- MnFe5 in Cmmm, orthorhombic: DFT (r2SCAN) interband ε2 at 3 eV 15, interband ε2 at 5 eV 6.3